Simulation summary

Be-doped InSb (F-43m, 9.0×10²⁰ cm⁻³, 6.25% of In sites substituted), periodic impurity array (q = 0), undoped r2SCAN+rVV10 latt. params., w/o SOC / r2SCAN meta-GGA (remark: not checked against measurements) / valence band maximum minus Fermi energy for the pristine crystal with an equal number of holes in the rigid-band picture 0.307 eV / Fermi-level DOS of the undoped crystal in the rigid-band approximation (RBA) at the same hole density p 4.8e+21 per eV per cm³
reactant complex of the gas-phase abstraction Cu(hfac)(cod) + OH → Cu(cyclo[CH2CH2CHCHCH2CHCHCH])(hfac) + H2O, doublet; cod: 1,5-cyclooctadiene, hfac: hexafluoroacetylacetonate / PBE0-D3(BJ)//ωB97X-D3(BJ) (remark: not checked against measurements) / enthalpy minus the summed enthalpies of the isolated reactants, all at 298 K -133.9 kJ mol⁻¹
Ga-Zn-O in the amorphous phase (Ga:Zn at. ratio 1:1), H atom (neighbours Ga at 1.56 Å (which has 3 O); nearest O at 2.40 and 2.72 Å) at an O vacancy with one H 3.2 Å away (charge 0; as H on metal; the missing O was bonded to 2 Ga and 1 Zn; the metals nearest to the vacant site are Ga at 1.6 Å, Zn at 1.7 Å, Zn at 2.6 Å, Ga at 3.1 Å and Ga at 3.2 Å) / LAK on r2SCAN geometries (remark: a learned potential made the glass; this form is never the stable one in HSE06) / s-channel spin population in the atom's projector augmented-wave sphere 0.014 electrons
monoclinic ZrO₂, Al substitutional on Zr paired with a Si substitutional on Zr (AlZr–SiZr), charge 0, spin 1/2, about C1 symmetry, nucleus: O with 1 Si at 1.64 Å, 1 Al at 2.00 Å and 1 Zr at 2.23 Å, 4.25 Å from the atom with the most spin / DD-PBE0 on HSE06 geometries (remark: a lower, rearranged state exists) / Fermi contact hyperfine coupling a_iso of ¹⁷O -3.24 MHz / ¹⁷O anisotropic hfi parameter (A∥ − a)/2 -4.18 MHz / ¹⁷O NQCC 2.91 MHz / net spin within the atom's Voronoi cell 0.023 electrons